Computed values

Task: estimate the r2SCAN result for trigonal ScHf3N2 (scandium hafnium nitride) (P-3m1).
Answer: absorption of a small sphere in water (400 to 700 nm) 18 μm²/μm³ and absorption of a small sphere in water (700 to 1350 nm) 9.6 μm²/μm³

Q: What does r2SCAN give for cubic CaRh3C (calcium rhodium carbide) (Pm-3m)?
A: The absorption of a small sphere in water (400 to 700 nm) is 14 μm²/μm³ and the absorption of a small sphere in water (700 to 1350 nm) is 3.9 μm²/μm³.

Task: estimate the r2SCAN result for cubic Hf4C3N (Pm-3m).
Answer: absorption of a small sphere in water (400 to 700 nm) 15 μm²/μm³ and absorption of a small sphere in water (700 to 1350 nm) 12 μm²/μm³

Q: What does r2SCAN give for tetragonal LaPdGeSi2 (I4mm)?
A: The absorption of a small sphere in water (400 to 700 nm) is 12 μm²/μm³ and the absorption of a small sphere in water (700 to 1350 nm) is 4.6 μm²/μm³.